Q: What does hybrid DFT (HSE06) give for monoclinic Mg2Cd3Hg3O8 in Pm?
A: The computed band gap Eg is 0.9 eV.